Within linear response in r²SCAN, ScHf5N6 in C2/m is found to have an electron-phonon mass enhancement parameter λ of 0.70. CaZr₂Pd₉ in P4/mmm, #123 was studied in linear response in r²SCAN, where its electron-phonon mass enhancement parameter λ equals 0.12. TbCoGa₅ in P4/mmm, #123 was studied in linear response in r²SCAN, where its electron-phonon mass enhancement parameter λ equals 0.28. Within linear response in r²SCAN, Rb₂Ag₂Zn in Immm, #71 (spin-orbit: if heavy) is found to have an electron-phonon mass enhancement parameter λ of 0.44.